Computed values

Calculations on SbFeO2F2 (C2/c) (+1% biaxial strain in the (100) plane) with SevenNet-0 (machine-learned potential) yield an elastic strain energy of 0.940 meV/atom and an average in-plane stress (tensile positive) of 1.078 GPa.
With DFT-PBE, we obtain for InGaAlSb3 (P3m1) (+1% uniaxial strain along [1-100]) an elastic strain energy of 0.521 meV/atom and a uniaxial stress (+ tensile, − compressive) of 0.577 GPa.
With MACE-MPA-0 (machine-learned potential), we obtain for CuAlC₂O₆ (R3̄) ((0001) plane strained biaxially by +1.5%) an elastic strain energy of 3.443 meV/atom and an average in-plane stress (tensile positive) of 3.722 GPa.
Calculations on BaLaGaO₄ (I4mm) (uniaxially strained by -3% along [001]) with DFT-PBE yield an elastic strain energy of 5.482 meV/atom and a uniaxial stress (+ tensile, − compressive) of -4.182 GPa.